Simulation summary

Compound	Space group	Case	Method	Remark	Result
non-crystalline In–Ga–Zn oxide with [In]:[Ga]:[Zn] = 4:1:1	-	Zn atom (bonded to 4 O; 2.44 Å from the defect) at an O vacancy holding two H (charge +2; as one H on metal and a hydroxyl; the missing O was bonded to 3 In and 1 Zn; nearest metals Zn at 1.9 Å, In at 2.1 Å, In at 2.2 Å, In at 2.4 Å and In at 3.6 Å)	r2SCAN meta-GGA	not checked against measurements; a learned potential made the glass; without the cell's charged background, about 0.2 eV higher per unit of positive charge; with the core hole its sign may differ	initial-state Zn 1s binding energy relative to the average for zinc in the defect-free film 0.01 eV; Zn 1s BE shift (initial state only, same atom, defective minus pristine) 0.07 eV
CH2CH2CH2CH2CH2 ring adsorbed on Mo(110)	-	-	RPBE//rev-vdW-DF2	the same calculation in rev-vdW-DF2 missed its lab check	surface binding energy of the adsorbate, E_b (negative if bound) 0.31 eV; E_form using CH4 gas and H2 gas as references 4.41 eV
ionizing electron–Ti(NH3) collision yielding NH3⁺ + Ti + 2e in the gas phase	-	-	ωB97M-V//ωB97X-D3(BJ)	not checked against measurements; a ground state's spin is unsure	thermochemical threshold at 0 K 10.73 eV
Pt(CH3)2 + CH4 → PtH(CH3)3 (gas phase, oxidative addition)	-	-	PW6B95-D3(BJ) on a saddle from the learned potential OrbMol-v2	not checked against measurements; DFT didn't confirm this saddle	singlet transition-state energy without ZPE relative to the free reactants 74.7 kJ/mol
gaseous Ru(acac)(cod)	-	name: (acetylacetonato)(1,5-cyclooctadiene)ruthenium	ωB97X-D3(BJ)	-	r(Ru-O) (center to ligand) 2.070 angstrom; minimum Ru–C distance between central atom and ligand 2.094 angstrom; maximum Ru–C distance (central atom to ligand) 2.104 angstrom; O–Ru–O angle 90 degrees; O-Ru-cod angle 135 degrees
orthorhombic calcium silicide CaSi	#63	no deviation from stoichiometry	PBEsol + transition-state theory with r²SCAN vibrations	the same calculation in r2SCAN missed its lab check on diffusion in compounds; a lower path may exist	activation energy for net-transport (non-tracer) diffusion of Ca along the c axis at 300 °C 2.77 eV; log10 of the mass-transport (non-tracer) diffusion coefficient of Ca along the c axis in cm²/s at 100 °C -38.4; log10 of the mass-transport (non-tracer) diffusion coefficient of Ca along the c axis in cm²/s at 300 °C -25.3; log10 of the mass-transport (non-tracer) diffusion coefficient of Ca along the c axis in cm²/s at 400 °C -21.7
gas-phase reaction SiCl(CH3)3 + Si(NH2)(OSiH3)3 → Si(CH3)3(NHSi(OSiH3)3) + HCl	-	second reactant: a molecular model of an amino group on oxide; surface modeled: silicon oxynitride	transition-state theory with Eckart tunneling on ωB97M-V//ωB97X-D3(BJ)	not checked against measurements	log10 rate constant (cm3 molecule-1 s-1, 100 °C, high-P limit) -28.7; log10 rate constant (cm3 molecule-1 s-1, 200 °C, high-P limit) -26.4; log10 rate constant (cm3 molecule-1 s-1, 300 °C, high-P limit) -24.9; log10 rate constant (cm3 molecule-1 s-1, 400 °C, high-P limit) -23.8
reaction Ru(Me-amd)2(CO)2* → Ru(Me-amd)2(CO)* + CO* on Ru(0001)	-	Me-amd: N,N'-dimethylacetamidinate	r²SCAN+rVV10//rev-vdW-DF2	this method puts whole depositions too far uphill	energy change of the surface reaction, each species adsorbed on its own -1.48 eV
La-doped layered hexagonal Al0.67Sc0.33N (2.08% of cation sites, layers held flat)	-	zero stress, one Al31Sc16LaN48 special quasirandom structure (SQS)	HSE06 on r²SCAN+rVV10 geometries	not checked against measurements	relative energy with respect to the wurtzite phase 98.4 meV per formula unit
α-quartz SiO2	-	Ge_{Si}, M_tot = 0 μ_B at q = 0, M_tot = 1 μ_B at q = -1	DD-r²SCAN	the same atoms are lower as another defect; such values missed their lab check	optical ionization energy (vertical) for electron detrapping from charge -1 4.50 eV; vertical emission energy for radiative capture of a hole by the defect in charge state -1 6.08 eV
the reaction NO* → N* + O* on Si-terminated C54-TiSi2(111)	-	-	rev-vdW-DF2	this method missed its lab check	barrier height from the adsorbed reactant to the transition state 0.06 eV
missing N atom near the SiO2-on-Si3N4 interface	-	6.2 Å from interface 2 in a-Si3N4, coordinated by 3 Si	HISS	one site in one model; a metastable level in HSE06; the same calculation in HSE06 missed its lab check	(-1/-2) charge transition level above the VBM of amorphous Si3N4 3.87 eV; (-2/-3) charge transition level above the VBM of amorphous Si3N4 3.93 eV
bare NiAl(110)	-	surface Al atom (bonded to 6 Ni and 3 Al, and to F of the adsorbate; 0.2 Å above the adsorbate-free surface's top heavy atom) beside reacted ClF3 (split into Cl (on Al and Ni) and 3 × F (on Al)), coverage 1.08 per nm²	PBEsol ΔSCF on r²SCAN+rVV10 geometries	its lab check passed, but had no case like this; its calibration, in a metal, may not carry over; other products may be lower	Al 2p3/2 binding energy (referenced to the Fermi level, calibrated to one measured line) 72.64 eV
tetragonal (P42/nmc) ZrO2 with Er on 6.25% of the cation sites and compensating vacancies on 1.56% of the O sites	-	clamped to the polar phase's (001) plane at 0% biaxial strain, in its own lowest orientation, one quasi-random Zr30Er2O63 cell	r²SCAN+rVV10	not checked against measurements	shortest cell edge in the pseudocubic setting 5.075 angstrom; intermediate pseudocubic lattice parameter 5.091 angstrom; long-axis lattice parameter of the pseudocubic cell 5.279 angstrom
interstitial nitrogen in an amorphous SiO2 stack between TiN(001) electrodes, enriched by 1.7 O per nm²	-	2.0 Å from the outermost atomic plane of the electrode at interface 1, 8.6×10¹³ cm⁻²	HSE06 hybrid DFT	one site in one model	electron transfer to the electrode from the defect (QTAIM/Bader), number of electrons -1.58; atoms-in-molecules (AIM) net charge on the nitrogen atom -1.67 e
EtOH adsorbed on Si(100)-(2×1), with one H on each dimer atom	-	not dissociated, surface concentration 0.85E14 cm-2	RPA+rSE@PBEsol//r²SCAN+rVV10	not checked against measurements	adsorption energy, negative when adsorption is favourable -0.35 eV
bare TiN(100) slab	-	reaction MoCl5 → MoCl4* + Cl* at a full inhibitor layer of aniline (bound by aniline → C6H6N* + ½ H2; 4.5 per nm²), less one molecule per cell,, at a gas pressure of 10 Pa, in a 1.78 nm² simulation cell	transition-state theory on r²SCAN+rVV10	not checked against measurements; from a constrained structure, not a true saddle; the adsorbed precursor is ionized, so this holds only at about one per cell; the top may be a constrained point on the way into the layer; with estimated vibrations	Arrhenius activation energy E_a with the adsorbed state as initial state, T = 400 °C 0.35 eV; log10(A / s⁻¹) for the reaction from the adsorbed state at 400 °C 12.2; log10(k/s⁻¹) from the adsorbed state at 400 °C 9.6
the third intermediate in the aqueous cleavage of the Si-O bond of Si(OH)3-OSn(OH)3 (a cluster model of a silicate of Sn) by HF2⁻	-	3 further explicit waters, etchant at 1 mol/L, associative path; at this point: adduct	ωB97M-V/SMD//B3LYP-D4	-	Wiberg bond order between the central Si and the leaving O 0.41; IAO charge on the central Si atom 1.91 e; intrinsic atomic orbital (IAO) charge of the departing oxygen -0.85 e; Wiberg bond index (WBI) for the new Si-F bond 0.50
NH2⁻ formation from gaseous TaCl2(NH2) by electron-induced ion-pair dissociation, leaving TaCl2⁺	-	-	B2GP-PLYP-D3(BJ)//ωB97X-D3(BJ)	not checked against measurements; a ground state's spin is unsure	thermochemical threshold at 0 K 11.54 eV
gaseous Al(OH)	-	name: hydroxoaluminium	ωB97M-V//ωB97X-D3(BJ)	-	Al 3s component of the MO emptied upon vertical ionization 79 %; Al 3p component of the MO emptied upon vertical ionization 11 %; RMS radius of the vertically ionized orbital 1.6 angstrom
ligand substitution in water (HPO4²⁻ + [Bi(H2O)8]³⁺ ⇌ [Bi(H2PO4)(OH)(H2O)4]⁺ + 3 H2O)	-	ligand, in any protonation state: phosphate	DLPNO-CCSD(T)/CBS//B3LYP-D4 plus ωB97M-V/SMD solvation with no outer waters	the same calculation in ωB97M-V/SMD missed its lab check; the method's mean absolute error on like measurements is 9.5 log units	common logarithm of the equilibrium binding constant at 25 °C 25.7
a-WO3 surface (4.1 OH nm⁻²) representing the native oxide of tungsten	-	bis(ethylcyclopentadienyl)ruthenium adsorbed on a full inhibitor layer of bis(dimethylamino)dimethylsilane (bound by SiMe2(NMe2)2 + 2 H* → SiC4H13N* + C2H7N; 2.0 per nm²), 1.46 nm² supercell	transition-state theory on r²SCAN+rVV10	not checked against measurements; one patch of a glass that a learned potential made; with estimated vibrations	activation energy for molecular desorption from the Arrhenius equation at 250 °C 0.70 eV; log10(A_des / s⁻¹) for molecular desorption at 250 °C 18.2; log10 of the rate constant for non-dissociative desorption in s⁻¹ at 150 °C 9.9; log10 of the rate constant for non-dissociative desorption in s⁻¹ at 250 °C 11.5; log10 of the rate constant for non-dissociative desorption in s⁻¹ at 350 °C 12.5
surface step AlH(CH3)2Br* + TiBr3* → Al(CH3)2Br* + TiHBr3* on the aluminum-terminated (110) face of Al3Ti	-	-	harmonic transition-state theory on RPBE//rev-vdW-DF2	an adsorbate has partly split; the path may rise further; only an estimate, as no saddle converged; further bonds break past the saddle	base-10 logarithm of the per-site reverse rate constant in s⁻¹ at 300 °C and unit coverages 4.8
InGaZnO4	P2/m	N on O's site next to interstitial F, with its cations ordered, in its lowest form at each charge	DD-r²SCAN	the pair may not be bound; the supercell may bias an open shell's anisotropy; not checked against measurements	change in formation energy per unit tensile biaxial strain in the (001) plane for charge state -1 with the Fermi level at the valence band maximum -198 meV/%; dE_f/dε (uniaxial stress ∥ [100], tensile ε > 0, q = -1, E_F = E_VBM) -34 meV/%
HfO2 layer on the (001) surface of silicon	-	O atom (bonded to 2 Si at 1.62 to 1.70 Å with an angle of 165°; 1.7 Å from the defect's centre; 0.1 Å into the Si from the interface) at a Si dangling bond (backed by two Si and one O) (charge -1; 0.3 Å into the Si from the interface) in a stack	HSE06 ΔSCF	atoms' shifts narrowly missed their lab check; one small model of the interface; includes this model's interface dipole	E_B − ⟨E_B⟩ for O 1s (average taken inside the amorphous HfO2 without the defect) -0.26 eV
Y/Ta-substituted SrTiO3 in the perovskite structure (1 Ti-site Y and 1 Ti-site Ta per 4 f.u.)	-	most stable configuration found, fully relaxed, P1 symmetry, pseudocubic a ≤ b ≤ c	DFT (PBEsol)	the same calculation in r2SCAN+rVV10 missed its lab check; the cell is polar, so this may be a frozen ferroelectric's response; omits the quantum motion that keeps real SrTiO3 non-polar	wavenumber of the soft transverse optical phonon polarised along a 66 cm⁻¹; soft-mode frequency along the b axis 157 cm⁻¹; soft-mode frequency along the c axis 88 cm⁻¹; soft-mode fraction of the ionic dielectric constant along a 0.24; soft-mode fraction of the ionic dielectric constant along b 0.12; soft-mode dielectric strength normalised to the sum over all polar phonons (E ∥ c) 0.10
polar o-phase ZrO2:Ce (12.5% of cations) with the Ce atoms clustered on neighbouring sites	-	Zr28Ce4O64 supercell, zero stress	DFT (PBEsol)	not checked against measurements	Hill average of the bulk modulus, K_H 205 GPa; shear modulus (Voigt–Reuss–Hill average) 94 GPa
bare C54-TiSi2(001) versus amorphous Si3N4 with 4.3 NH2 and 4.3 NH per nm²	-	initial uptake of MoF6 with no inhibitor, under 10 Pa of precursor	transition-state theory on r²SCAN+rVV10 (no better than guessing on published processes)	this method missed its lab check on sticking probabilities; first steps on ideal surfaces, not a film's selectivity; one patch of a glass that a learned potential made; the slab has a lower form; this approach missed its lab check on selectivity; uptake on TiSi2(001) may be too high	log₁₀ of the uptake selectivity ratio, TiSi2(001) over Si3N4, at 250 °C 0.2; log₁₀ of the uptake selectivity ratio, TiSi2(001) over Si3N4, at 400 °C 1.0; log₁₀ of the uptake selectivity ratio, TiSi2(001) over Si3N4, at 550 °C 1.7
sublimation Mn2(C8H19N2)2(NEt2)2(s) → Mn2(C8H19N2)2(NEt2)2(g) (C8H19N2 has SMILES CC[N-]C(C)(C)CN(C)C)	-	molecular solid crystallizing in P-1, primitive cell containing 2 formula units	rev-vdW-DF2	this method missed its lab check on differences between like compounds; the crystal's bond lengths may be wrong, to judge by measurements; this functional's sublimation energies depend on the pseudopotentials	E_sub (no ZPE or thermal corrections) 156.9 kJ/mol; enthalpy of sublimation at 298 K, estimated as the static sublimation energy minus 2RT 151.9 kJ/mol; E_coh (relative to isolated molecules at the in-crystal geometry) 163.0 kJ/mol; single-molecule energy change on optimisation in vacuo from the solid-state geometry -6.1 kJ/mol
otherwise clean Si(001)-2×1 in which one Sn atom replaces the first atom's dimer partner	-	reaction Cl* + H* → HCl(g) (recombinative desorption) at neighbouring atoms of two dimers in one row (Si-Cl and Si-H), 2.36 nm² surface cell	r²SCAN+rVV10	not checked against measurements	net reaction energy to the desorbed, separated products 2.73 eV
gaseous GaMe3(OH2)	-	name: aquatrimethylgallium	CCSD(T)//ωB97X-D3(BJ)	not checked against measurements	vertical ionization energy 9.18 eV; adiabatic ionization energy 8.00 eV
AlCl3/monolayer MoSe2, freestanding	-	not dissociated, surface concentration 0.66E14 cm-2	HSE06-D3//r²SCAN+rVV10	not checked against measurements; counts from the monomer, though the vapour can be largely dimers	adsorption energy, negative when adsorption is favourable -1.15 eV